formula, symmetry, functional, number of 5p electrons per barium atom in filled states, DOS-weighted average of E − E_VBM over occupied Ba 5p states [eV], number of 4s electrons per germanium atom in filled states, DOS-weighted average of E − E_VBM over occupied Ge 4s states [eV], number of 4p electrons per germanium atom in filled states, DOS-weighted average of E − E_VBM over occupied Ge 4p states [eV]
Ba2GeO4, P21/m, DFT-r2SCAN, 5.9, -10.40, 0.5, -5.71, 1.0, -2.89